wurtzite AlN in P63mc, Ga on Al's site next to O on N's site, charge -1, C1 but nearly Cs symmetry by HSE06 at r2SCAN's lattice → mean O–Al distance (defect O to 3 Al neighbours) 1.804 Å